First-principles data

Calculations on InGeP [P3m1] with PET-OMAD-S (machine-learned potential) yield a cell volume per atom of 20.8 A^3/atom. Calculations on Hf3Zr2N4 [C2/m] with vdW-DF2 (remark: doubtful: it includes the strain energy of another functional's geometry) yield a formation energy per atom of -1.48 eV/atom. Calculations on Cu3AgSn5 [I-4m2] (using the Cu3AgIn5 cell parameters) with DFT-PBEsol yield a calculated electronic band gap of 0.00 eV. Calculations on Cu2HgSnTe4 [I-42m] (+3% (100) biaxial strain, out-of-plane dimension fixed) with optPBE-vdW yield an E(ε) − E(0) of 14.24 meV/atom and a ⟨σ_∥⟩ (tension positive) of 2.295 GPa. Calculations on stannite Ag2ZnSiSe4 [I-42m] (under biaxial strain of -1% in the (001) plane) with DFT-HSE06 yield an out-of-plane strain normal to (001) of 1.120 %. With PBEsol+DMFT, we obtain for Hf4NbS8Te2 [P3m1] (+1% uniaxial deformation along [11-20]) a largest persistent d-electron local moment in the paramagnet of 0.305 μB, a largest instantaneous d-shell magnetic moment of 1.754 μB and a mass enhancement m*/m of 1.168. Calculations on yttrium oxide (Y2O3) [Pbca] (using the In2O3 cell parameters) with DFT-r2SCAN yield a static relative permittivity of 14.2. In experiments on Y2O3 (Ia-3), the static permittivity is 15 (gate dielectric). Calculations on Cu2Bi2ZrO4SeS [Cmcm] with DFT-PBEsol yield a cell volume per atom of 14.7 A^3/atom. Calculations on Sc3BiO [Pm-3m] with DFT-r2SCAN (remark: doubtful: the cell is unstable against strain in DFT) yield a C11 of 83.09 GPa, a C12 of 107.2 GPa and a C44 of 14.51 GPa. Calculations on WTiTa2O8 [Cm] with DFT-r2SCAN yield a ρ of 7.825 g cm⁻³, a mean nearest-neighbour (NN) spacing of 1.907 Å, a lattice parameter a of 12.59 Å, a length of lattice vector b of 3.926 Å, a lattice constant c of 6.653 Å and an angle β between the conventional lattice vectors a and c of 111.3 °. Calculations on CBr2O4 [Pna21] with DFT-HSE06 (remark: doubtful) yield a m_e* of 2.54 m_e. With DFT-r2SCAN, we obtain for InB6As3Sb4 [R3m] a formation energy per atom of 0.22 eV/atom. With DFT-r2SCAN, we obtain for IrMn [P4/mmm] (applied [110]–[001] shear of +2.4%) a net magnetic moment μ of 0.00 μB/atom. With DFT-PBEsol, we obtain for Ru5Ga3 [Cmmm] a density of states within about 0.2 eV of the Fermi energy of 0.755 states/eV per atom, a spin polarisation of the electronic states near the Fermi level of -9.71 % and a maximum local spin moment of 1.284 μB. Calculations on Sr3Fe2O4F2 [I4/mmm] with DFT-PBEsol yield a polycrystalline transverse sound velocity of 2.796 km/s and a θ_D from elastic constants of 392.1 K. With DFT-PBEsol, we obtain for Ti2Cu3 [P4/nmm] (under biaxial strain of +3.6% in the (001) plane) a net magnetic moment μ of 0.05 μB/atom.